Li3YI6 [C2] | hybrid DFT (HSE06) | computed direct band gap: 4.11 eV
indium oxide iodide [Pmmn] | hybrid DFT (HSE06) | computed direct band gap: 2.25 eV
Ti2BiLiO6 [R3] | hybrid DFT (HSE06) | computed direct band gap: 4.22 eV | D_calc: 5.93 g cm⁻³ | energy relative to competing phases: 62 meV per atom
ordered Rb0.5Na0.5NbO3 [R3m] | hybrid DFT (HSE06) | computed direct band gap: 3.83 eV
LiSrSb [Pnma] | hybrid DFT (HSE06) | computed direct band gap: 1.20 eV
AlAgSiTe4 [Pc] | hybrid DFT (HSE06) | computed direct band gap: 2.09 eV | computed fundamental gap including spin–orbit effects: 1.69 eV
TeSe [P3221] | hybrid DFT (HSE06) | computed direct band gap: 1.24 eV [expt.: Se0.5Te0.5 (alloy, P3121): optical gap 0.75 eV (approximate, nominal composition, optical absorption)]
mercury oxide [Cmcm] | r²SCAN+rVV10 | computed direct band gap: 1.97 eV
Sn2RbF5 [Fmm2] | hybrid DFT (HSE06) | computed direct band gap: 4.40 eV
LaCu3Se3 [P-31m] | hybrid DFT (HSE06) | computed direct band gap: 2.13 eV | D_calc: 6.24 g cm⁻³ | energy relative to competing phases: -8 meV per atom
AgTlS [Pnma] | hybrid DFT (HSE06) | computed direct band gap: 1.43 eV
Hf2PtSe4S2 [C2/m] | hybrid DFT (HSE06) | computed direct band gap: 1.49 eV